{"formula": "orthorhombic rhodium vanadium oxide RhVO4", "sg": "#35", "xc": "r2SCAN meta-GGA", "density ρ [g cm⁻³]": 5.99, "cohesive energy of the solid [eV atom⁻¹]": 5.40}